| Compound | Method | E_c(Hg0.1875Zn0.4375Cd0.375S) - E_c(ZnSe) [eV] | E_v(ZnSe) - E_v(Hg0.1875Zn0.4375Cd0.375S) [eV] | Theoretical bandgap of ZnSe [eV] | Theoretical bandgap of Hg0.1875Zn0.4375Cd0.375S [eV] |
|---|---|---|---|---|---|
| ZnSe/Hg0.1875Zn0.4375Cd0.375S heterojunction on GaAs(001) | HSE06 + spin-orbit coupling | -0.713 | 0.489 | 2.32 | 2.09 |